First-principles data

Crystal, Space group, Theory, Mean energy of the filled carbon 2p states measured from the Fermi level [eV], Bi 6s PDOS per atom integrated over occupied states, Mean energy of the filled bismuth 6s states measured from the Fermi level [eV], Bi 6p PDOS per atom integrated over occupied states, Mean energy of the filled bismuth 6p states measured from the Fermi level [eV]
Y4InC2Bi, P-6m2, r2SCAN, -1.75, 1.7, -11.00, 3.5, -2.61